Calculated properties

crystal  space group  case  functional  remark  result
hexagonal NiCoLa₂  P-6m2  2 + 2 superlattice  WC  -  DOS near E_F (about ±0.4 eV) 0.906 states/eV per atom
CoAuCuIn  P42/mmc  -  PBEsol  not the ground state; doubtful  DOS near E_F (about ±0.4 eV) 0.721 states/eV per atom
Ti2Sb  P63/mmc  -  PBEsol  -  DOS near E_F (about ±0.4 eV) 1.110 states/eV per atom
Ta3Pt  Pm-3n  -  HSE06  -  DOS near E_F (about ±0.4 eV) 0.733 states/eV per atom
tetragonal IrRu₂Hf₃  P4/mmm  -  PBEsol  -  DOS near E_F (about ±0.4 eV) 0.574 states/eV per atom; G_VRH 79.51 GPa; Young's modulus E in the Hill approximation 212.4 GPa; C11 301.7 GPa; C12 188.5 GPa; C13 151.4 GPa
rhombohedral Al₂Zr₆BC  R-3m  2 + 2 superlattice  PBEsol  doubtful: the average over energy may be far from the value at the Fermi level itself, and can even change the other way  DOS near E_F (about ±0.4 eV) 0.494 states/eV per atom
orthorhombic PtIrCaSiGe  Pmm2  1 + 1 superlattice  rMS-RPBEl  -  DOS near E_F (about ±0.4 eV) 0.349 states/eV per atom
NbSeS  R3m  1 + 1 superlattice  rev-vdW-DF2  -  DOS near E_F (about ±0.4 eV) 0.727 states/eV per atom; G_VRH 27.59 GPa; Young's modulus E in the Hill approximation 69.80 GPa; C11 160.3 GPa; C12 53.77 GPa; C13 10.20 GPa
orthorhombic FeMnTa  Imma  -  LDA  -  DOS near E_F (about ±0.4 eV) 1.416 states/eV per atom
hexagonal MoTaC₂  P-6m2  1 + 1 superlattice  rSCAN  -  DOS near E_F (about ±0.4 eV) 0.500 states/eV per atom
rhombohedral InBiP₂  R3m  -  mTASK  -  DOS near E_F (about ±0.4 eV) 0.309 states/eV per atom
Hf4Mo  C2/m  -  HSE06  -  DOS near E_F (about ±0.4 eV) 0.762 states/eV per atom
orthorhombic BiNi₂Sb  Amm2  -  MVS  -  DOS near E_F (about ±0.4 eV) 0.545 states/eV per atom
MgCu2-type V₂Zr  -  -  LDA  -  DOS near E_F (about ±0.4 eV) 1.649 states/eV per atom
monoclinic CdZnLa₂Si₂  Pc  2 + 2 superlattice  r2SCAN  -  DOS near E_F (about ±0.4 eV) 0.556 states/eV per atom
rhombohedral W₃Mo₃Nb₂Ta₄  R-3m  2 + 2 superlattice  PBEsol  -  DOS near E_F (about ±0.4 eV) 0.741 states/eV per atom